Computed values

Task: estimate the rev-vdW-DF2//r2SCAN+rVV10 result for the reaction [C8H20NSi]* + Hf(NMe2)4 → NMe2* + [C8H20NSi]Hf(NMe2)3* (Hf(NMe2)4 = tetrakis(dimethylamido)hafnium) at a full inhibitor layer of butyl(dimethylamino)dimethylsilane (bound by SiMe2(nBu)(NMe2) → SiC8H20N* + ½ H2; 1.9 per nm²), less one molecule per cell, on pristine Ru(0001) (1.57 nm² supercell) (remark: not checked against measurements).
Answer: reaction energy with the products still adsorbed, referenced to the separated reactants -0.30 eV

Q: What does HSE06-D3(BJ)//r2SCAN+rVV10 give for the reaction Ru(PhEt)(Et-chd·H)* + H2 → Ru(Et-chd·H)(H2)* + PhEt (with further changes of bonds) on noncrystalline HfO2 having OH at an areal density of 6.7 per nm², plus the surface species produced by O-H* + Ru(PhEt)(Et-chd) → O-Ru(PhEt)(Et-chd·H)* (1.19 nm² supercell) (remark: not checked against measurements; one patch of a glass that a learned potential made; other bonds change too; the precursor's own reaction is doubtful)?
A: The reaction energy with the products still adsorbed, referenced to the separated reactants is -0.29 eV, the E(separated products) − E(separated reactants) is 0.01 eV and the desorption energy of the gaseous by-product is 0.30 eV.

Task: estimate the r2SCAN+rVV10 result for the reaction Ru(EtCp)2 → C14H17Ru* + H* (by C-H scission; Ru(EtCp)2 = bis(ethylcyclopentadienyl)ruthenium) at a full inhibitor layer of butyl(dimethylamino)dimethylsilane (bound by SiMe2(nBu)(NMe2) → SiC8H20N* + ½ H2; 1.3 per nm²) on pristine Cu(111) (1.48 nm² supercell) (remark: not checked against measurements).
Answer: reaction energy with the products still adsorbed, referenced to the separated reactants -0.30 eV

Q: What does r2SCAN+rVV10 give for the reaction Ru(chd)(CO)2* + H2 → RuH(chd)(CO)2* + H* (with that H on an atom that held the fragment) on TiN(111), with a full layer of O in the places of the next N, and H on one O in three, carrying the product of Ru(chd)(CO)3 → Ru(chd)(CO)2* + CO (0.93 nm² supercell) (remark: not checked against measurements; other bonds change too)?
A: The reaction energy with the products still adsorbed, referenced to the separated reactants is 0.33 eV.

Task: estimate the rev-vdW-DF2//r2SCAN+rVV10 result for the reaction O-H* + MoCl5 → O-MoCl4* + HCl at a full inhibitor layer of ethanol (bound by EtOH + OH* → C2H5O* + H2O; 3.4 per nm²), less one molecule per cell, on amorphous WO3 with 4.1 OH per nm² (a model of tungsten's native oxide) (1.46 nm² cell) (remark: not checked against measurements; one patch of a glass that a learned potential made).
Answer: E(separated products) − E(separated reactants) 0.77 eV

Task: estimate the r2SCAN+rVV10 result for the reaction [C6H6N]* + HfCl4 → Cl* + [C6H6N]HfCl3* at a full inhibitor layer of aniline (bound by aniline → C6H6N* + ½ H2; 3.5 per nm²), less one molecule per cell, on 0.50 ML O/W(110) in the (2×1) phase (3-fold hollow sites) (1.70 nm² supercell) (remark: not checked against measurements; other bonds change too).
Answer: reaction energy with the products still adsorbed, referenced to the separated reactants -1.89 eV and E(separated products) − E(separated reactants) 0.69 eV

Task: estimate the rev-vdW-DF2//r2SCAN+rVV10 result for the reaction Ru(acac)(CO)2* + H2 → RuH(CO)2* + Hacac on amorphous MoO3 with 4.1 OH per nm² (a model of molybdenum's native oxide), carrying the product of O-H* + Ru(acac)2(CO)2 → O-Ru(acac)(CO)2* + Hacac (1.46 nm² supercell) (remark: not checked against measurements; one patch of a glass that a learned potential made; the precursor's own reaction is doubtful).
Answer: reaction energy with the products still adsorbed, referenced to the separated reactants -0.22 eV, E(separated products) − E(separated reactants) 0.95 eV and desorption energy of the gaseous by-product 1.18 eV

Q: What does ωB97M-V//r2SCAN+rVV10 give for the reaction [C9H17N2]* + Ru(tmm)(CO)3 → [C9H17N2]Ru(tmm)(CO)2* + CO (Ru(tmm)(CO)3 = tricarbonyl(trimethylenemethane)ruthenium) at a full inhibitor layer of 1,3-diisopropylimidazol-2-ylidene (bound by IiPr + H* → C9H17N2*; 0.7 per nm²) on SiOCH model surface of methylated a-SiO2 (2.8 Si-CH3/nm², 1.4 OH/nm²) (1.45 nm² supercell) (remark: not checked against measurements; a product has no bond to the surface, and might desorb; one patch of a glass that a learned potential made; the slab may have a lower form)?
A: The reaction energy with the products still adsorbed, referenced to the separated reactants is 1.30 eV.